Q: What does r2SCAN on HSE06 geometries give for Ca on Al's site in wurtzite AlN [P63mc] (charge 0, spin 1/2, about Cs symmetry, nucleus: Al with 4 N at 1.86 to 1.90 Å, 1.9 Å from the atom with the most spin, mean of 2 alike)?
A: The aluminum-27 nuclear quadrupole coupling eQV_zz/h is 5.51 MHz and the atomic spin population (Voronoi partitioning) is -0.006 electrons.